DFT results

crystal & symmetry & method & result \\
\hline
orthorhombic Gd$_{2}$LiRbS$_{4}$ & No. 63 & DFT (r2SCAN) & Néel temperature T$_{N}$ 6.2 K; MFA critical temperature T$_{c}$ 9.9 K; θ$_{CW}$ -14 K; bandwidth of spin-wave excitations 0.90 meV; fastest spin-wave speed 0.43 km/s; lowest magnon propagation speed 0.31 km/s \\
triclinic ZnCl$_{6}$ & No. 2 & r2SCAN+rVV10 & V/N 23.6 Å^3/atom \\
monoclinic C$_{6}$H$_{8}$Cl$_{2}$O$_{4}$Pb$_{2}$ & No. 14 & r2SCAN+rVV10 & E_above_hull 83 meV atom⁻¹; cohesive energy of the solid 4.59 eV atom⁻¹; mass per unit volume 4.26 g/cm3; formation energy with SOC -0.690 eV atom⁻¹ \\
Rb2InAlSe4 & Fddd & r2SCAN+rVV10 & Rb 4p orbital occupancy per atom 6.0; occupied Rb 4p band centre relative to the VBM -10.78 eV; In 5s orbital occupancy per atom 1.0; occupied In 5s band centre relative to the VBM -5.86 eV; In 5p orbital occupancy per atom 1.7; Al 3p orbital occupancy per atom 1.7 \\
monoclinic MnP$_{2}$O$_{7}$ & No. 14 & r2SCAN+U & formation energy -2.25 eV atom⁻¹ \\
monoclinic UMnNa$_{2}$N$_{4}$ & No. 10 & hybrid DFT (HSE06) & theoretical bandgap 1.35 eV \\
cubic Mo$_{7}$Hf & No. 229 & DFT (r2SCAN) & formation energy -0.03 eV atom⁻¹ \\
monoclinic AlPt$_{2}$Pd$_{8}$ & No. 12 & DFT (r2SCAN) & intraband plasma frequency 4.01 eV; root-mean-square Fermi velocity 2.72 ×10⁵ m/s; interconnect figure of merit ρλ 10.3 ×10⁻¹⁶ Ω m²; minimum plasma frequency 3.72 eV; maximum plasma frequency 4.22 eV; ρλ product along the best axis 9.21 ×10⁻¹⁶ Ω m² \\
monoclinic Au$_{4}$Sb$_{2}$Te$_{3}$ & No. 12 & r2SCAN+rVV10 & intraband plasma frequency 5.25 eV; root-mean-square Fermi velocity 7.38 ×10⁵ m/s; interconnect figure of merit ρλ 14.2 ×10⁻¹⁶ Ω m²; minimum plasma frequency 4.57 eV; maximum plasma frequency 5.62 eV; ρλ product along the best axis 12.5 ×10⁻¹⁶ Ω m² \\
ZnMo2O7 & P21 & r2SCAN+SOC & magnitude of the valence-band spin splitting 0.00 meV; conduction-electron spin splitting 18 meV; spin-splitting strength α in the conduction band 0.12 eV Å \\
Sr2ZrTaO6 & C2/m & DFT (r2SCAN) & Sr 4d PDOS at E$_{F}$ (states/eV/Sr atom) 0.060; Zr 4d PDOS at E$_{F}$ (states/eV/Zr atom) 0.80; Ta 5d PDOS at E$_{F}$ (states/eV/Ta atom) 1.08; O 2p PDOS at E$_{F}$ (states/eV/O atom) 0.030 \\
rhombohedral RhYSr$_{3}$O$_{6}$ & No. 167 & DFT (r2SCAN) & G 65.4 GPa; Young's modulus E 166 GPa; Poisson's ratio 0.27; mass per unit volume 5.85 g/cm3; B 117 GPa; universal anisotropy 0.32 \\